Relaxed structures from a DFT study of the etch step SF4(g) → F (on 1 Ge) + SF3 (on 1 Ge) (SF4 breaking its S-F bond) on bare Ge(111), with adatoms and rest atoms (2×2)

They can include metastable forms, forms that only their symmetry keeps from distorting, and reference structures, such as a clean host or a free molecule. Many lattices were held, and may come from another functional. Learned potentials proposed many of the starting structures, and made any amorphous part.

A slab (4 F, 75 Ge, 12 H and 1 S atoms), relaxed in r2SCAN+rVV10 with the first 36 atoms held:
92
Lattice="13.8561 0 0 -6.928 11.9997 0 0 0 27.5" pbc="T T F"
H 0.021 0.011 6.003
H 6.934 0.01 6
H 3.463 1.998 6.003
H 10.391 2.024 6.003
H 0.006 4.01 6
H 6.949 4.011 6.003
H 3.463 6.024 6.003
H 10.391 5.998 6.003
H 0.022 8.011 6.003
H 6.934 8.01 6
H -3.465 10.024 6.003
H 3.463 9.998 6.003
Ge 0 0 7.544
Ge 6.928 0 7.544
Ge 3.464 2 7.544
Ge 10.392 2 7.544
Ge 0 4 7.544
Ge 6.928 4 7.544
Ge -3.464 6 7.544
Ge 3.464 6 7.544
Ge 0 8 7.544
Ge 6.928 8 7.544
Ge -3.464 10 7.544
Ge 3.464 10 7.544
Ge 4.619 0 8.36
Ge 11.547 0 8.36
Ge 1.155 2 8.36
Ge 8.083 2 8.36
Ge -2.309 4 8.36
Ge 4.619 4 8.36
Ge 1.155 6 8.36
Ge 8.083 6 8.36
Ge -2.309 8 8.36
Ge 4.619 8 8.36
Ge -5.773 10 8.36
Ge 1.155 10 8.36
Ge 4.698 0.002 10.802
Ge 8.041 1.931 10.803
Ge 1.116 2.068 10.801
Ge -2.231 4.004 10.802
Ge 4.628 4.003 10.841
Ge 1.114 5.939 10.8
Ge 8.042 6.071 10.803
Ge -2.313 8.011 10.841
Ge 4.7 8.001 10.803
Ge 8.042 9.93 10.803
Ge 1.114 10.071 10.802
Ge 4.616 11.995 10.841
Ge 9.234 3.999 11.25
Ge 2.31 8.003 11.259
Ge -4.62 11.996 11.254
Ge 9.253 0.001 11.746
Ge 5.764 2.015 11.746
Ge 12.69 1.982 11.723
Ge 2.33 4.004 11.714
Ge -1.167 6.024 11.726
Ge 5.765 5.987 11.749
Ge -4.603 8.001 11.747
Ge -1.163 9.988 11.747
Ge 5.765 10.015 11.748
Ge 2.333 0.014 13.638
Ge 9.249 4.025 13.639
Ge 2.338 8.036 13.645
Ge -1.093 2.101 14.225
Ge 2.2 4.018 14.206
Ge -1.08 5.922 14.226
Ge 9.074 0.007 14.255
Ge 5.873 1.87 14.255
Ge 5.864 6.154 14.259
Ge 9.076 8.023 14.256
Ge 5.868 9.866 14.259
Ge -1.069 10.157 14.256
Ge 0.123 0 14.804
Ge 3.43 1.925 14.796
Ge 10.333 2.097 14.797
Ge 7.042 4.013 14.796
Ge 10.343 5.933 14.801
Ge 3.422 6.109 14.806
Ge 0.122 8.027 14.802
Ge 3.429 9.932 14.819
Ge -3.508 10.104 14.807
Ge 0.006 4.008 15.312
Ge 6.932 0.008 15.515
Ge 6.935 8.008 15.516
Ge 2.313 0.04 16.241
Ge 9.251 4.01 16.242
Ge 2.296 7.993 16.256
S 1.061 4.215 17.911
F 0.752 5.903 17.926
F 1.22 2.522 18.018
F -0.429 4.028 18.403
F 1.612 4.336 19.416

A slab (4 F, 75 Ge, 12 H and 1 S atoms), relaxed in r2SCAN+rVV10 with the first 36 atoms held:
92
Lattice="13.8561 0 0 -6.928 11.9997 0 0 0 27.5" pbc="T T F"
H 0.021 0.011 6.003
H 6.934 0.01 6
H 3.463 1.998 6.003
H 10.391 2.024 6.003
H 0.006 4.01 6
H 6.949 4.011 6.003
H 3.463 6.024 6.003
H 10.391 5.998 6.003
H 0.022 8.011 6.003
H 6.934 8.01 6
H -3.465 10.024 6.003
H 3.463 9.998 6.003
Ge 0 0 7.544
Ge 6.928 0 7.544
Ge 3.464 2 7.544
Ge 10.392 2 7.544
Ge 0 4 7.544
Ge 6.928 4 7.544
Ge -3.464 6 7.544
Ge 3.464 6 7.544
Ge 0 8 7.544
Ge 6.928 8 7.544
Ge -3.464 10 7.544
Ge 3.464 10 7.544
Ge 4.619 0 8.36
Ge 11.547 0 8.36
Ge 1.155 2 8.36
Ge 8.083 2 8.36
Ge -2.309 4 8.36
Ge 4.619 4 8.36
Ge 1.155 6 8.36
Ge 8.083 6 8.36
Ge -2.309 8 8.36
Ge 4.619 8 8.36
Ge -5.773 10 8.36
Ge 1.155 10 8.36
Ge 8.047 1.927 10.808
Ge 1.126 2.068 10.808
Ge -2.234 4.01 10.806
Ge 4.638 4.004 10.841
Ge 1.131 5.961 10.787
Ge 8.037 6.071 10.807
Ge -2.314 8.02 10.836
Ge 4.69 8.002 10.789
Ge 8.038 9.931 10.807
Ge 1.123 10.064 10.789
Ge -2.223 11.996 10.807
Ge 4.61 11.984 10.842
Ge 9.231 4 11.258
Ge 2.318 8.013 11.275
Ge -4.613 11.992 11.259
Ge 5.766 2.013 11.749
Ge 12.688 1.975 11.706
Ge 2.34 4.016 11.708
Ge -1.158 6.037 11.702
Ge -4.602 7.999 11.745
Ge 5.758 5.996 11.757
Ge -1.149 9.984 11.753
Ge 5.759 10.005 11.755
Ge 2.323 11.991 11.759
Ge 2.32 8.019 13.606
Ge 9.221 4 13.651
Ge -4.595 11.98 13.65
Ge 12.697 1.959 14.213
Ge 2.371 4.032 14.215
Ge -1.149 6.074 14.201
Ge 5.883 1.852 14.26
Ge 5.842 6.147 14.273
Ge 9.061 8.016 14.254
Ge 5.825 9.834 14.271
Ge -1.054 10.131 14.267
Ge 2.15 11.959 14.278
Ge 3.443 1.866 14.835
Ge 10.285 2.082 14.839
Ge 0.003 4.019 14.793
Ge 7.02 4.007 14.815
Ge 10.302 5.917 14.816
Ge -3.49 10.071 14.813
Ge -6.788 11.928 14.839
Ge 3.402 6.21 14.894
Ge 0.212 8.05 14.888
Ge 3.383 9.85 14.874
Ge 6.928 7.994 15.521
Ge 0.001 11.992 15.522
Ge 9.231 4.015 16.271
Ge -4.602 11.975 16.266
Ge 2.308 8.013 16.465
F 0.761 2.452 17.052
S 0.031 4.046 17.161
F -0.875 5.512 17.173
F -1.329 3.293 17.549
F 2.278 7.923 18.233

A slab (4 F, 75 Ge, 12 H and 1 S atoms), relaxed in r2SCAN+rVV10 with the first 36 atoms held:
92
Lattice="13.8561 0 0 -6.928 11.9997 0 0 0 27.5" pbc="T T F"
H 0.021 0.011 6.003
H 6.934 0.01 6
H 3.463 1.998 6.003
H 10.391 2.024 6.003
H 0.006 4.01 6
H 6.949 4.011 6.003
H 3.463 6.024 6.003
H 10.391 5.998 6.003
H 0.022 8.011 6.003
H 6.934 8.01 6
H -3.465 10.024 6.003
H 3.463 9.998 6.003
Ge 0 0 7.544
Ge 6.928 0 7.544
Ge 3.464 2 7.544
Ge 10.392 2 7.544
Ge 0 4 7.544
Ge 6.928 4 7.544
Ge -3.464 6 7.544
Ge 3.464 6 7.544
Ge 0 8 7.544
Ge 6.928 8 7.544
Ge -3.464 10 7.544
Ge 3.464 10 7.544
Ge 4.619 0 8.36
Ge 11.547 0 8.36
Ge 1.155 2 8.36
Ge 8.083 2 8.36
Ge -2.309 4 8.36
Ge 4.619 4 8.36
Ge 1.155 6 8.36
Ge 8.083 6 8.36
Ge -2.309 8 8.36
Ge 4.619 8 8.36
Ge -5.773 10 8.36
Ge 1.155 10 8.36
Ge 4.703 0.008 10.801
Ge 11.544 0 10.842
Ge 8.042 1.933 10.802
Ge 1.123 2.071 10.798
Ge -2.232 4.009 10.799
Ge 4.628 4.006 10.842
Ge 1.116 5.936 10.801
Ge 8.045 6.076 10.801
Ge -2.312 8.014 10.841
Ge 4.704 8.006 10.801
Ge 8.043 9.932 10.802
Ge 1.118 10.076 10.802
Ge 2.313 -0.001 11.246
Ge 9.234 4.004 11.249
Ge 2.313 8.004 11.24
Ge 9.254 0.005 11.749
Ge 5.766 2.02 11.747
Ge 12.695 1.989 11.714
Ge 2.334 4.004 11.725
Ge -1.167 6.027 11.725
Ge 5.767 5.991 11.746
Ge -4.601 8.004 11.747
Ge -1.161 9.993 11.742
Ge 5.766 10.02 11.745
Ge 2.32 0.004 13.632
Ge 9.235 4.017 13.635
Ge 2.316 8.027 13.628
Ge -1.091 2.114 14.207
Ge 2.21 4.01 14.226
Ge -1.098 5.922 14.226
Ge -1.074 10.167 14.249
Ge 9.07 0.014 14.257
Ge 5.865 1.871 14.255
Ge 5.871 6.159 14.254
Ge 9.074 8.014 14.256
Ge 5.859 9.867 14.252
Ge 0.108 0.005 14.79
Ge 3.423 1.908 14.799
Ge 10.338 2.101 14.793
Ge 7.035 4.011 14.801
Ge 10.332 5.921 14.804
Ge 3.427 6.113 14.786
Ge 0.109 8.029 14.782
Ge 3.416 9.928 14.795
Ge -3.514 10.098 14.799
Ge 0.007 4.016 15.306
Ge 6.926 0.013 15.517
Ge 6.933 8.018 15.517
Ge 2.297 0.03 16.238
Ge 9.266 4.005 16.247
Ge 2.309 8.005 16.23
F 1 2.3 17.948
S -0.519 3.087 17.896
F -1.957 4.008 17.966
F 0.235 4.384 18.39
F -0.792 2.595 19.404

A slab (4 F, 75 Ge, 12 H and 1 S atoms), relaxed in r2SCAN+rVV10 with the first 36 atoms held:
92
Lattice="13.8561 0 0 -6.928 11.9997 0 0 0 27.5" pbc="T T F"
H 0.021 0.011 6.003
H 6.934 0.01 6
H 3.463 1.998 6.003
H 10.391 2.024 6.003
H 0.006 4.01 6
H 6.949 4.011 6.003
H 3.463 6.024 6.003
H 10.391 5.998 6.003
H 0.022 8.011 6.003
H 6.934 8.01 6
H -3.465 10.024 6.003
H 3.463 9.998 6.003
Ge 0 0 7.544
Ge 6.928 0 7.544
Ge 3.464 2 7.544
Ge 10.392 2 7.544
Ge 0 4 7.544
Ge 6.928 4 7.544
Ge -3.464 6 7.544
Ge 3.464 6 7.544
Ge 0 8 7.544
Ge 6.928 8 7.544
Ge -3.464 10 7.544
Ge 3.464 10 7.544
Ge 4.619 0 8.36
Ge 11.547 0 8.36
Ge 1.155 2 8.36
Ge 8.083 2 8.36
Ge -2.309 4 8.36
Ge 4.619 4 8.36
Ge 1.155 6 8.36
Ge 8.083 6 8.36
Ge -2.309 8 8.36
Ge 4.619 8 8.36
Ge -5.773 10 8.36
Ge 1.155 10 8.36
Ge 4.7 0.003 10.801
Ge 11.549 0.002 10.845
Ge 8.043 1.929 10.801
Ge 1.114 2.07 10.798
Ge -2.228 4.001 10.801
Ge 4.629 4.001 10.842
Ge 1.113 5.933 10.8
Ge 8.045 6.072 10.802
Ge -2.308 8.002 10.845
Ge 4.7 8 10.801
Ge 8.043 9.929 10.801
Ge 1.116 10.073 10.801
Ge 9.236 3.998 11.245
Ge 2.309 8.002 11.245
Ge -4.62 11.998 11.242
Ge 9.256 0.001 11.743
Ge 5.767 2.013 11.748
Ge 12.694 1.987 11.743
Ge 2.331 4 11.722
Ge -1.163 6.015 11.745
Ge 5.768 5.987 11.745
Ge -4.6 8 11.746
Ge -1.163 9.987 11.742
Ge 5.764 10.015 11.742
Ge 2.314 0.013 13.63
Ge 9.243 4.02 13.633
Ge 2.315 8.022 13.633
Ge 9.072 0.016 14.25
Ge -1.066 2.148 14.25
Ge 2.146 4.009 14.213
Ge 5.866 9.862 14.249
Ge -1.071 10.155 14.249
Ge 5.86 1.867 14.256
Ge -1.065 5.857 14.254
Ge 5.863 6.15 14.253
Ge 9.075 8.008 14.254
Ge 0.107 0.005 14.788
Ge 3.416 1.926 14.78
Ge 10.345 2.1 14.785
Ge 7.031 4.007 14.793
Ge 10.347 5.919 14.796
Ge 3.415 6.095 14.771
Ge 0.098 8.005 14.781
Ge 3.422 9.929 14.79
Ge -3.515 10.097 14.786
Ge 6.927 0.007 15.514
Ge 0.02 4 15.494
Ge 6.93 8.005 15.515
Ge 2.314 0.015 16.222
Ge 9.235 4.002 16.232
Ge 2.296 8.016 16.227
F 4.528 3.799 17.233
S 3.178 4.657 17.797
F 4.19 5.692 18.39
F 1.959 5.527 18.534
F 3.12 3.652 18.998

A slab (4 F, 75 Ge, 12 H and 1 S atoms), relaxed in r2SCAN+rVV10 with the first 36 atoms held:
92
Lattice="13.8561 0 0 -6.928 11.9997 0 0 0 27.5" pbc="T T F"
H 0.021 0.011 6.003
H 6.934 0.01 6
H 3.463 1.998 6.003
H 10.391 2.024 6.003
H 0.006 4.01 6
H 6.949 4.011 6.003
H 3.463 6.024 6.003
H 10.391 5.998 6.003
H 0.022 8.011 6.003
H 6.934 8.01 6
H -3.465 10.024 6.003
H 3.463 9.998 6.003
Ge 0 0 7.544
Ge 6.928 0 7.544
Ge 3.464 2 7.544
Ge 10.392 2 7.544
Ge 0 4 7.544
Ge 6.928 4 7.544
Ge -3.464 6 7.544
Ge 3.464 6 7.544
Ge 0 8 7.544
Ge 6.928 8 7.544
Ge -3.464 10 7.544
Ge 3.464 10 7.544
Ge 4.619 0 8.36
Ge 11.547 0 8.36
Ge 1.155 2 8.36
Ge 8.083 2 8.36
Ge -2.309 4 8.36
Ge 4.619 4 8.36
Ge 1.155 6 8.36
Ge 8.083 6 8.36
Ge -2.309 8 8.36
Ge 4.619 8 8.36
Ge -5.773 10 8.36
Ge 1.155 10 8.36
Ge 4.701 0.004 10.802
Ge 8.043 1.932 10.803
Ge 1.118 2.07 10.8
Ge -2.23 4.005 10.799
Ge 4.63 4.003 10.841
Ge 1.117 5.934 10.8
Ge 8.045 6.074 10.802
Ge -2.312 8.011 10.841
Ge 4.701 8.002 10.803
Ge 8.044 9.932 10.803
Ge 1.115 10.074 10.803
Ge 4.616 11.996 10.839
Ge 2.311 8.003 11.244
Ge 2.311 0 11.25
Ge 9.236 4.002 11.251
Ge 9.255 0.003 11.747
Ge 5.767 2.016 11.748
Ge 12.69 1.982 11.717
Ge 2.335 4.002 11.726
Ge -1.166 6.024 11.726
Ge 5.767 5.988 11.746
Ge -4.601 8.002 11.748
Ge -1.163 9.989 11.746
Ge 5.766 10.016 11.745
Ge 2.323 0.006 13.637
Ge 9.232 4.017 13.638
Ge 2.319 8.022 13.635
Ge -1.095 2.11 14.207
Ge 2.204 4.01 14.227
Ge -1.095 5.914 14.228
Ge 9.07 0.013 14.256
Ge 5.866 1.868 14.258
Ge 5.869 6.153 14.255
Ge 9.073 8.016 14.257
Ge 5.861 9.863 14.252
Ge -1.073 10.159 14.254
Ge 0.11 0.003 14.787
Ge 3.424 1.91 14.805
Ge 10.336 2.1 14.794
Ge 7.037 4.009 14.804
Ge 10.333 5.923 14.804
Ge 3.427 6.108 14.791
Ge 0.111 8.022 14.792
Ge 3.418 9.926 14.795
Ge -3.515 10.1 14.805
Ge 0.002 4.005 15.318
Ge 6.928 0.008 15.516
Ge 6.931 8.01 15.516
Ge 2.295 0.03 16.243
Ge 2.315 8.009 16.238
Ge 9.27 4.008 16.251
F -0.986 2.211 17.588
S -0.287 3.53 18.136
F -1.84 4.236 18.103
F 1.157 2.631 18.151
F -0.541 3.105 19.665
